Computed values

Ba2Hg (space group I4/mmm) by r2SCAN+rVV10 → lightness in the CIE L*a*b* color space 79, CIELAB a* (+ red, − green) 3, yellowness (b*) 5, C* (CIELAB color) 6